{"compound": "reaction cyclo[C(C(C)(CH2))CCC(CH2)CHCH]* → cyclo[C(CC)CCC(CH2)CHCH]* + CH2* on Ru(10-15)", "method": "harmonic transition-state theory on rev-vdW-DF2", "remark": "this method missed its lab check on barriers", "log₁₀ of the forward rate constant kf (s⁻¹) at 200 °C": -1.4, "log₁₀ of the forward rate constant kf (s⁻¹) at 300 °C": 1.2, "log₁₀ of the forward rate constant kf (s⁻¹) at 400 °C": 3.0, "log10 of the reverse rate constant in s⁻¹ at 300 °C, per site at unit coverages": 2.9}